First-principles data

Calculations on RbAg2TlSe2 [Pmma] with HSE yield a ΔE relative to the P3̄m1 ordered structure (25% unlike pairs) of 9.503 meV per atom.